{"formula": "Na3Hg5Sb", "sg": "P63/mcm, no. 193", "xc": "r2SCAN, from the optical spectrum", "plasma energy of the free electrons [eV]": 3.26}
{"formula": "YNiIn", "sg": "P-62m", "xc": "r2SCAN, from the optical spectrum", "plasma energy of the free electrons [eV]": 3.79}
{"formula": "Li3B2H", "sg": "Cmcm, no. 63", "case": "wavelength: 633, thickness: 10", "xc": "PBE, from the optical spectrum", "plasma energy of the free electrons [eV]": 2.30}
{"formula": "Li4IrH4", "sg": "I4/m", "xc": "r2SCAN+rVV10, from the optical spectrum", "plasma energy of the free electrons [eV]": 3.92}
{"formula": "SeIBr2", "sg": "Imm2, no. 44", "case": "wavelength: 633, thickness: 10", "xc": "r2SCAN, from the optical spectrum", "plasma energy of the free electrons [eV]": 3.49}
{"formula": "Mo3SiP2", "sg": "P-6m2, no. 187", "case": "wavelength: 633, thickness: 10", "xc": "r2SCAN, from the optical spectrum", "plasma energy of the free electrons [eV]": 4.91}
{"formula": "Au2GaAl3", "sg": "Pn-3m, no. 224", "case": "wavelength: 633, thickness: 10", "xc": "PBEsol, from the optical spectrum", "plasma energy of the free electrons [eV]": 7.44}
{"formula": "Mg3Pd4Sb4", "sg": "P-43m, no. 215", "case": "wavelength: 633, thickness: 10", "xc": "PBEsol, from the optical spectrum", "plasma energy of the free electrons [eV]": 5.40}
{"formula": "BaMg2Ge2", "sg": "I4/mmm, no. 139", "xc": "r2SCAN, from the optical spectrum", "plasma energy of the free electrons [eV]": 1.99}
{"formula": "Y2Mg2In", "sg": "I4/mmm, no. 139", "xc": "r2SCAN, from the optical spectrum", "plasma energy of the free electrons [eV]": 3.37}
{"formula": "Hg5Cd3Se4", "sg": "P3m1, no. 156", "xc": "r2SCAN+rVV10, from the optical spectrum", "plasma energy of the free electrons [eV]": 2.19}
{"formula": "PdPtGa4", "sg": "P4/mmm, no. 123", "xc": "r2SCAN, from the optical spectrum", "plasma energy of the free electrons [eV]": 8.35}
{"formula": "LuCuAl", "sg": "P-62m, no. 189", "xc": "r2SCAN+rVV10, from the optical spectrum", "plasma energy of the free electrons [eV]": 4.40}
{"formula": "Y5C3", "sg": "R-3m, no. 166", "xc": "r2SCAN+rVV10, from the optical spectrum", "plasma energy of the free electrons [eV]": 1.72}
{"formula": "HfMo2", "sg": "P63/mmc, no. 194", "xc": "r2SCAN, from the optical spectrum", "plasma energy of the free electrons [eV]": 4.34}
{"formula": "Pt3Ga5As", "sg": "I-4m2, no. 119", "case": "wavelength: 633, thickness: 10", "xc": "PBEsol, from the optical spectrum", "plasma energy of the free electrons [eV]": 5.74}